Simulation summary

## rhombohedral Mo3S4 (R-3)
DFT (r2SCAN) results
interband ε_2 at 3 eV: 12
interband ε_2 at 5 eV: 9.9

## rhombohedral K6PbBr8 (R-3)
r²SCAN+rVV10 results
E_form: -1.8 eV per atom

## HfNi9Sn2 (P4/mmm)
DFT (r2SCAN) results
rigidity modulus: 89.9 GPa
tensile modulus: 233 GPa
Poisson's ratio: 0.30
ρ_calc: 10.4 g/cm³
hydrostatic bulk modulus: 191 GPa
A^U: 0.47

## tetragonal NdTiGe (P4/nmm)
DFT (r2SCAN) results
nearest-neighbour Ti–Ge distance: 2.73 Å
nearest-neighbour Nd–Ge distance: 3.08 Å